DFT results

HSE06 run on baddeleyite-type HfO2, aluminum–niobium complex (AlHf–NbHf), charge -1, spin 1/2, about C1 symmetry, nucleus: O with 1 Nb at 2.03 Å and 2 Hf at 2.08 to 2.10 Å, 2.03 Å from the atom with the most spin finished: Fermi contact hyperfine coupling a_iso of ¹⁷O = 2.52 MHz, ¹⁷O anisotropic hfi parameter (A∥ − a)/2 = -4.47 MHz, nuclear quadrupole coupling constant of ¹⁷O = 2.61 MHz, EFG asymmetry parameter η = 0.82, net unpaired spin inside the atomic Voronoi polyhedron = 0.035 electrons, spin-up minus spin-down p occupation in the atom's PAW sphere = 0.008 electrons
HSE06 run on rock-salt MgO, fluorine–hydrogen complex (F_{O}–H_{i}), charge +1, spin 1/2, about C3v symmetry, nucleus: O with 1 H at 1.92 Å and 6 Mg at 2.08 to 2.16 Å, 1.92 Å from the atom with the most spin, mean of 3 alike (remark: this charge is never the stable one) finished: Fermi contact hyperfine coupling a_iso of ¹⁷O = -78.0 MHz, ¹⁷O anisotropic hfi parameter (A∥ − a)/2 = -22.0 MHz, nuclear quadrupole coupling constant of ¹⁷O = -0.99 MHz, EFG asymmetry parameter η = 0.37, net unpaired spin inside the atomic Voronoi polyhedron = 0.130 electrons, s-projected spin magnetization within the atom's PAW sphere = 0.010 electrons
r2SCAN on HSE06 geometries run on alpha-quartz SiO2 in P3221, As on Si's site next to Zr on Si's site, charge 0, spin 1/2, about C1 symmetry, nucleus: O with 2 Si at 1.62 to 1.63 Å, 4.22 Å from the atom with the most spin (remark: this charge is never the stable one; in a test radical the isotropic part was over 25% off the all-electron value) finished: Fermi contact hyperfine coupling a_iso of ¹⁷O = -4.74 MHz, ¹⁷O anisotropic hfi parameter (A∥ − a)/2 = -3.08 MHz
DD-PBE0 on HSE06 geometries run on HfZrO4 in No. 7, antimony substitutional on hafnium (SbHf), polar orthorhombic phase, Hf and Zr in alternate (001) planes, charge 0, spin 1/2, about C1 symmetry, nucleus: O with 1 Hf at 2.06 Å and 2 Zr at 2.06 to 2.18 Å, 2.59 Å from the atom with the most spin (remark: this charge is never the stable one) finished: Fermi contact hyperfine coupling a_iso of ¹⁷O = -31.5 MHz, ¹⁷O anisotropic hfi parameter (A∥ − a)/2 = -5.38 MHz, nuclear quadrupole coupling constant of ¹⁷O = -1.31 MHz, net unpaired spin inside the atomic Voronoi polyhedron = 0.046 electrons
PBEsol on HSE06 geometries run on α-Al2O3 in No. 167, hafnium–nitrogen complex (HfAl–NO), charge -1, spin 1/2, about C1 symmetry, nucleus: O with 3 Al at 1.81 to 2.05 Å and 1 Hf at 2.21 Å, 2.21 Å from the atom with the most spin finished: Fermi contact hyperfine coupling a_iso of ¹⁷O = -24.8 MHz, ¹⁷O anisotropic hfi parameter (A∥ − a)/2 = -3.18 MHz, net unpaired spin inside the atomic Voronoi polyhedron = 0.040 electrons
PBEsol on HSE06 geometries run on baddeleyite (ZrO2), scandium–hydrogen complex (Sc_{Zr}–H_{i}), charge -1, spin 1/2, about C1 symmetry, nucleus: O with 1 H at 0.98 Å, 1 Sc at 2.14 Å and 2 Zr at 2.22 to 2.24 Å, 2.22 Å from the atom with the most spin (remark: this charge is never the stable one) finished: Fermi contact hyperfine coupling a_iso of ¹⁷O = -2.53 MHz, ¹⁷O anisotropic hfi parameter (A∥ − a)/2 = -2.92 MHz, nuclear quadrupole coupling constant of ¹⁷O = -5.68 MHz, net unpaired spin inside the atomic Voronoi polyhedron = 0.021 electrons
r2SCAN on HSE06 geometries run on cubic Y2O3, fluorine–fluorine complex (FO–FO), charge +1, spin 1/2, about C1 symmetry, nucleus: O with 4 Y at 2.22 to 2.33 Å, 4.23 Å from the atom with the most spin (remark: this charge is never the stable one; in a test radical the isotropic part was over 25% off the all-electron value) finished: Fermi contact hyperfine coupling a_iso of ¹⁷O = -13.3 MHz, ¹⁷O anisotropic hfi parameter (A∥ − a)/2 = -2.50 MHz
DD-PBE0 on HSE06 geometries run on monoclinic Ga2O3, calcium–chlorine complex (CaGa–ClO), charge +1, spin 1/2, on the O site with 3 Ga at a mean 1.91 Å and the Ga site with 6 O at a mean 2.00 Å, about C1 symmetry, nucleus: O with 2 Ga at 1.91 to 2.07 Å and 1 Ca at 2.36 Å, with the most spin finished: Fermi contact hyperfine coupling a_iso of ¹⁷O = -53.5 MHz, ¹⁷O anisotropic hfi parameter (A∥ − a)/2 = -130 MHz, nuclear quadrupole coupling constant of ¹⁷O = -14.5 MHz, net unpaired spin inside the atomic Voronoi polyhedron = 0.884 electrons
r2SCAN on HSE06 geometries run on rutile GeO2, chromium substitutional on germanium (CrGe), charge -1, spin 3/2, about D2h symmetry, nucleus: O with 2 Ge at 1.84 Å and 1 Cr at 1.96 Å, 1.96 Å from the atom with the most spin, mean of 2 alike (remark: in a test radical the isotropic part was over 25% off the all-electron value) finished: Fermi contact hyperfine coupling a_iso of ¹⁷O = 2.60 MHz, ¹⁷O anisotropic hfi parameter (A∥ − a)/2 = -0.92 MHz
PBEsol on HSE06 geometries run on hexagonal La2O3, zirconium–oxygen complex (Zr_{La}–O_{i}), charge +2, spin 1/2, about C1 symmetry, nucleus: O with 4 La at 2.36 to 2.45 Å, 3.78 Å from the atom with the most spin finished: Fermi contact hyperfine coupling a_iso of ¹⁷O = -3.00 MHz, ¹⁷O anisotropic hfi parameter (A∥ − a)/2 = -5.02 MHz, nuclear quadrupole coupling constant of ¹⁷O = -0.60 MHz, net unpaired spin inside the atomic Voronoi polyhedron = 0.032 electrons